- Pb2CdS2Se (Imm2): DFT-PBEsol mean atomic volume 25 Å³/atom
- D022 vanadium trialuminide (I4/mmm, #139), +2% biaxial strain in the (110) plane: DFT (r2SCAN) density of states within about 0.2 eV of the Fermi energy 0.220 states/eV per atom, average vF 2.029 10⁵ m/s, E(ε) − E(0) 11.74 meV/atom, avg. in-plane stress (+ = tension) 6.320 GPa
- tetragonal In2Pt (I4/mcm, #140), on the lattice of RhIn2: r²SCAN+rVV10 density of states within about 0.4 eV of the Fermi energy 0.428 states/eV per atom
- orthorhombic InScTe3 (Cmc21, #36), -4.5% uniaxial strain along [100], other dimensions held: r²SCAN+D3(BJ) computed bandgap 0.5 eV